Formula & Symmetry & Method & Result \\
\hline
Fe4Ni5Zn & P4/m & DFT-r2SCAN & volume 11 Å³/atom \\
CrMnSi4 & Cmmm & DFT-r2SCAN & shear modulus 124 GPa; Young's modulus 308 GPa \\